r2SCAN meta-GGA run on bridgmanite (MgSiO₃) finished: energy relative to the P21/c structure = 200.9 meV/atom